Computed values

Crystal	Space group	Case	experiment	Functional	Result
Mg12Ni23VO36	Amm2	-	-	r2SCAN+U	theoretical density 5.68 g/cc; formation energy ΔEcp relative to the most competing phases 19 meV per atom
cubic V₃WNi₂N	Fd3̄m	-	-	r²SCAN	theoretical density 9.54 g/cc; formation energy ΔEcp relative to the most competing phases 72 meV per atom; atomisation energy per atom 5.65 eV atom⁻¹; DOS at the Fermi level 0.41 per eV per atom
trigonal ordered Ba₂PtHf₀.₅Ti₀.₅O₆	P3̄m1	-	-	r2SCAN+rVV10	theoretical density 8.22 g/cc; formation energy ΔEcp relative to the most competing phases -7 meV per atom; atomisation energy per atom 6.04 eV atom⁻¹
RbCuO	I4/mmm	-	-	r²SCAN	theoretical density 4.19 g/cc; formation energy ΔEcp relative to the most competing phases -56 meV per atom; atomisation energy per atom 3.55 eV atom⁻¹
trigonal Sr₂Mg₇As₆	P3̄1m	-	-	r²SCAN	theoretical density 3.68 g/cc; formation energy ΔEcp relative to the most competing phases 37 meV per atom; atomisation energy per atom 3.19 eV atom⁻¹
orthorhombic Zr₃NiSb₇	Pnma	-	-	r²SCAN	theoretical density 7.82 g/cc; formation energy ΔEcp relative to the most competing phases 14 meV per atom; atomisation energy per atom 4.15 eV atom⁻¹; DOS at the Fermi level 0.27 per eV per atom
rhombohedral Cd₇Te₆S	R3m	-	-	r2SCAN+rVV10	theoretical density 5.67 g/cc; atomisation energy per atom 2.49 eV atom⁻¹
LaY3Hf3N8	Cmc21	-	-	r²SCAN	theoretical density 8.43 g/cc; formation energy ΔEcp relative to the most competing phases 21 meV per atom; atomisation energy per atom 6.81 eV atom⁻¹
KTlBa5Nb8O26	C2/m	-	-	r²SCAN	theoretical density 5.41 g/cc; formation energy ΔEcp relative to the most competing phases 47 meV per atom; atomisation energy per atom 6.35 eV atom⁻¹
kyawthuite (bismuth antimonate)	-	-	-	r²SCAN	theoretical density 8.31 g/cc; formation energy ΔEcp relative to the most competing phases -73 meV per atom; atomisation energy per atom 4.21 eV atom⁻¹
monoclinic Ba₁₁Sb₄Te₅	Cc	-	-	r2SCAN+rVV10	theoretical density 5.20 g/cc; formation energy ΔEcp relative to the most competing phases 59 meV per atom
trigonal Sn₂(BF₄)F₃	P3m1	no spin	-	r2SCAN+rVV10	theoretical density 3.78 g/cc; atomisation energy per atom 4.65 eV atom⁻¹
orthorhombic Pd₂Se	Pnma	-	-	r²SCAN	theoretical density 9.70 g/cc; formation energy ΔEcp relative to the most competing phases 103 meV per atom; atomisation energy per atom 3.75 eV atom⁻¹; DOS at the Fermi level 0.56 per eV per atom
orthorhombic NbRuSi₂	Pnma	-	-	r²SCAN	theoretical density 7.27 g/cc; formation energy ΔEcp relative to the most competing phases 17 meV per atom; atomisation energy per atom 6.17 eV atom⁻¹; DOS at the Fermi level 0.30 per eV per atom
orthorhombic potassium metasilicate (K₂SiO₃)	Cmce	-	K2SiO3 (orthorhombic): density = 2.417 g/cm³	r²SCAN	theoretical density 2.72 g/cc; formation energy ΔEcp relative to the most competing phases -30 meV per atom; atomisation energy per atom 5.02 eV atom⁻¹
monoclinic trititanium pentoxide (Ti₃O₅)	C2/m	-	density = 4.24 g/cm³ (monoclinic, X-ray density)	r²SCAN	theoretical density 4.28 g/cc; formation energy ΔEcp relative to the most competing phases 4 meV per atom; DOS at the Fermi level 0.25 per eV per atom